Computed values

We ran RPBE at r2SCAN's lattice on the gallium-hydrogen pair (Ga_Al–H_i) in AlN (aluminum nitride) (charge +1, Cs symmetry) (remark: the structure may be metastable in r2SCAN) and found that its H–N bond length at the defect is 1.015 angstrom and its d(H···N) from the defect H to the closest acceptor it faces is 2.494 angstrom.

We ran PBEsol at r2SCAN's lattice on P on N's site next to interstitial H in wurtzite GaN (P63mc) (charge +1, Cs symmetry) (remark: the structure may be metastable in r2SCAN) and found that its H–N bond length at the defect is 1.038 angstrom.